Compound, Space group, System, lab value, Functional, Remark, Result
Cr1 Li1 S1 Se1 (11-20), No. 160, slab thickness = 3.6 Å, -, r2SCAN, doubtful: it includes the strain energy of another functional's geometry, surface formation energy 0.68 J/m2
Be1 O4 Zn3, No. 121, "neutral beryllium monovacancy, 32-site supercell", -, PBEsol, "doubtful: the moment doesn't fit the electron count, so bands are partly filled on this k-mesh", calculated widest band gap in the vicinity of the Fermi level 1.386 eV; calculated gap between the highest occupied and lowest unoccupied levels 0.000 eV
B1 BaS (110), -, slab thickness = 9.1 Å, "bulk BaS (rock salt, Fm-3m): band gap 3.8 eV (indirect)", HSE06, -, calculated energy gap 3.09 eV
Li2O, Fm-3m, "(111) surface, 7.9 Å film", -, r2SCAN, doubtful: it includes the strain energy of another functional's geometry, surface formation energy 0.63 J/m2
P2 Pd3 S8, No. 164, "silicon substituting for phosphorus, site fraction 1/4", -, SevenNet-l3i5+D3(BJ) (machine-learned potential), -, substitution energy E_sub -0.54 eV
4H-Cu (0001), -, slab thickness = 6.2 Å, Cu (Fm-3m): mean surface energy 1.725 J/m² (crystal-vapour), PBEsol+D3(BJ), "doubtful: the k-mesh, or the interpolation on it, may be too coarse", surface formation energy 2.67 J/m2
Al2 Ga2 P1 Sb3, No. 38, -, -, PET-OMAD-S (machine-learned potential), -, bulk modulus 56 GPa
Bi1 C2 Ga1 Ti4, No. 187, "neutral bismuth monovacancy, 32-site supercell", -, PBE, -, "avg. 1NN radial relaxation around the defect (+ outward, − inward) 0.015 angstrom; max. displacement of host atoms 0.790 angstrom"
Al1 C1 Ta2 (11-20), No. 166, slab thickness = 9.2 Å, -, PBEsol, -, density of electronic states g(E) within roughly 0.2 eV on either side of the Fermi level 0.556 states/eV per atom
Mo1 Te4 W1, No. 11, "antimony substituting for tellurium (site 1 of 4), doped with 6.25% antimony", -, SCAN, -, density of electronic states g(E) within roughly 0.4 eV on either side of the Fermi level 0.281 states/eV per atom
WZ GaAs (10-10), -, slab thickness = 10.4 Å, "GaAs (zinc-blende, F-43m): surface energy 0.86 J/m² ((110) face)", PBEsol, -, surface formation energy 0.58 J/m2
1T-TiSe2, P-3m1, "sheet, 3 layers", -, r²SCAN+rVV10, -, density of electronic states g(E) within roughly 0.2 eV on either side of the Fermi level 0.225 states/eV per atom
Ag1 In1 Te2 (11-20), No. 160, slab thickness = 9.3 Å, -, WC, -, valence band maximum below the vacuum level 5.06 eV
WMoO6, Pm, "sheet, 1 layer", -, PBE, doubtful, electron affinity χ 7.04 eV
Cu2 O1 S1, -, nanosheet, -, PBEsol, -, a-axis length 4.148 angstrom; average distance from each atom to its closest neighbor 2.119 angstrom; vertical distance between the top and bottom atoms 0.866 angstrom; mean interatomic distance between oxygen and its 4 nearest neighbouring atoms 2.119 angstrom; mean interatomic distance between sulfur and its 4 nearest neighbouring atoms 2.119 angstrom
Al2 As3 Ga2 Sb1, No. 35, -, -, GFN1-xTB (tight binding), -, arithmetic mean of the Voigt and Reuss shear moduli 21.92 GPa; VRH Young's modulus 58.65 GPa; maximum phonon frequency at Γ (simulation cell) 333.9 cm-1; mixing energy relative to Al4SbAs3 and Ga4SbAs3 in the P-43m structure -29.34 meV/atom; polycrystalline Poisson's ratio ν (Hill average) 0.338; H_V (empirical estimate) 3.310 GPa
TaNb2WO8, P-1, -, -, PBEsol, doubtful: the cell and its end members may not have kept one structure, mixing energy relative to Nb3WO8 and Ta3WO8 in the C2/m structure -0.842 meV/atom
As1 Ga1 In1 P1, No. 21, "neutral antisite indium on the gallium sublattice, 32-atom supercell, -2.4% in-plane biaxial strain, (110)-oriented in the ordered crystal's frame, pure-element reservoirs", -, PBE, -, ΔE_f 0.39 eV
In3Ga5Sb8, Pm, "neutral Ga vacancy (site 3 of 5), 32-atom cell, from the pure elements", -, PBE, doubtful, ΔE_f 1.93 eV
Ba3 O5 Ti1, No. 140, "neutral titanium monovacancy, 36-site supercell", -, LDA+U, -, net spin magnetic moment per cell 4 Bohr magnetons; highest spin magnetic moment among all atomic sites 0.601 Bohr magnetons
Sc3InAlN5, Cm, -, -, PBEsol, -, bulk modulus 213 GPa
Br1 Li1, -, "film, in (001) orientation,, approximately 14 Å thick, with Cu on the outermost Li sites", -, PBE, -, electron affinity χ 3.59 eV
Ti, -, "(11-20) film, about 7 Å thick, with Al for the outermost Ti", -, PBEsol, -, calculated energy gap 0.00 eV
Ge7 Sn1, No. 160, "neutral germanium monovacancy (site 1 of 7), Sn-rich environment, 32 atoms per supercell", -, PBE, doubtful: it includes the strain energy of another functional's geometry, ΔE_f 0.71 eV
C1 N2 Nb2 W1, No. 38, "neutral nitrogen monovacancy (next to 2 Nb and 4 W), 30 atoms per supercell, pure elements as reference", -, r2SCAN, doubtful: it includes the strain energy of another functional's geometry, ΔE_f 3.90 eV
Pt3 Si4 Zr1, No. 6, "neutral platinum monovacancy (site 1 of 3), 32 atoms per supercell, pure elements as reference", -, PET-MAD-S 1.6 (machine-learned potential), -, ΔE_f 1.63 eV
perovskite BaZrS3, Pnma, "(001) surface, 14.1 Å film", -, PBE, -, valence band maximum below the vacuum level 5.70 eV
scheelite-type PbWO4 (001), No. 88, slab thickness = 8.9 Å, -, WC, -, electron affinity χ 3.93 eV
La1 O3 Y1 (010), No. 11, slab thickness = 5.6 Å, -, WC, -, electron affinity χ 0.61 eV
NbSi2, P3112, "Mo substituting for Nb, 1 in 9", -, r2SCAN, -, density of electronic states g(E) within roughly 0.4 eV on either side of the Fermi level 0.298 states/eV per atom
wurtzite SiGe, -, -, "Si0.5Ge0.5 (alloy, amorphous): optical gap 1.45 eV (film, hydrogenated a-Si,Ge:H, about 50 at.% Ge, glow discharge, Tauc plot)", PBE, -, calculated widest band gap in the vicinity of the Fermi level 0.424 eV; calculated gap between the highest occupied and lowest unoccupied levels 0.424 eV
Hf1 Mo1 N2 (11-20), No. 187, slab thickness = 4.5 Å, -, PBEsol, -, surface formation energy 1.85 J/m2